sX-LDA run on chalcopyrite CdSiAs2, +2% uniaxial strain along [001] finished: calculated Eg (direct) = 1.128 eV; vs measured: unstrained CdSiAs2 (chalcopyrite, I-42d): band gap = 1.55 eV (298 K, direct)
TPSSh run on C6F8O4 (P-1), at 1.5 GPa finished: calculated Eg (direct) = 4.110 eV
HSE run on Ge5S2Se2Te (R3m, rhombohedral) finished: calculated Eg (direct) = 0.939 eV
HSEsol+SOC run on Cs2ZnSi (Cmcm, orthorhombic), -2% biaxial strain in the (001) plane finished: calculated Eg (direct) = 0.986 eV, harmonic mean of the directional hole effective masses = 0.584 m₀
HSE run on LiAgIn2Se4 (I-4, tetragonal), +2% biaxial strain in the (100) plane finished: calculated Eg (direct) = 1.689 eV, harmonic mean of the directional hole effective masses = 0.385 m₀, total energy per atom referenced to zero strain = 2.855 meV atom⁻¹, half-trace of the in-plane stress tensor (compression negative) = 0.828 GPa
rev-vdW-DF2 run on monoclinic As2Te3, -1.6% biaxial strain in the (100) plane finished: calculated Eg (direct) = 0.393 eV; vs measured: unstrained As2Te3 (monoclinic, C2/m): band gap = 1.0 eV (0 K)
LDA run on Ge (P43212) finished: calculated Eg (direct) = 0.314 eV
HSE06+D3(BJ) run on Bi2Se5 (C2/m, monoclinic) finished: calculated Eg (direct) = 1.040 eV
HSE run on La2Hf2O5Se2 (I4/mmm, tetragonal), -1.5% biaxial strain in the (001) plane finished: calculated Eg (direct) = 2.664 eV
HSE run on AuCuO (P21/m, monoclinic) finished: calculated Eg (direct) = 1.491 eV
r2SCANh run on F (Cmce, orthorhombic) finished: calculated Eg (direct) = 5.074 eV
PBEsol0 run on AuBiTe (C2/c, monoclinic), +2.4% biaxial strain in the (001) plane, other dimensions held finished: calculated Eg (direct) = 1.367 eV, total energy per atom referenced to zero strain = 8.860 meV atom⁻¹, half-trace of the in-plane stress tensor (compression negative) = 1.924 GPa
r²SCAN run on Li2Sn2Se3 (C2/m) finished: calculated Eg (direct) = 0.889 eV
HSE run on LiCu3ZrTe4 (P-43m, cubic) finished: calculated Eg (direct) = 2.697 eV, median ħω of optical transitions = 4.977 eV
optPBE-vdW run on Te2PtS6 (C2/m, monoclinic), +1.5% uniaxial strain along [010], other dimensions held finished: calculated Eg (direct) = 0.711 eV
r²SCAN run on chalcopyrite AgInS2 (I-42d, tetragonal) finished: calculated Eg (direct) = 0.811 eV; vs measured: band gap = 1.87 eV (tetragonal chalcopyrite)